Hf$_{2}$Si$_{2}$O$_{5}$N$_{2}$ (amorphous), reaction Si-N + H2 → Si-H + H-N of one molecule with one Si-N bond, at one 1.68 Å bond picked as typical, with the attacked Si bonded to 2 O and 2 N, and the leaving N to 2 Si and 1 Hf at angles of 126° and 134° to the bond, with the molecule beside it, before it reacts | r2SCAN+rVV10 (remark: a learned potential made the glass) | distance from the attacked Si to the leaving N 1.69 Å | distance from the attacked Si to the molecule's attacking H 2.69 Å | distance from the molecule's attacking H to the transferred H 0.74 Å | distance from the leaving N to the transferred H 2.30 Å
amorphous SiOCN (hydrogen content 11 at.%, cell composition Si$_{40}$O$_{40}$N$_{18}$C$_{10}$H$_{14}$), reaction Si-N + HBr → Si-Br + H-N of one molecule with one Si-N bond, at one 1.75 Å bond picked for a low transition state and for a low product, with the attacked Si bonded to 2 O and 2 N, and the leaving N to 3 Si at angles of 125° and 126° to the bond, in the product | r2SCAN+rVV10 (remark: the glass is a bond-switching model) | distance from the attacked Si to the leaving N 3.15 Å | distance from the attacked Si to the molecule's Br 2.17 Å | distance from the molecule's Br to the transferred H 3.16 Å | distance from the leaving N to the transferred H 1.01 Å